When Pd solute at the Σ5(310)[001] STGB in fcc Ir (solute coverage of one atom per 0.94 nm²) is calculated with r²SCAN (remark: not checked against measurements), the energy change on moving the solute from a substitutional site in bulk Ir to its most stable site on either fracture surface is -1.30 eV.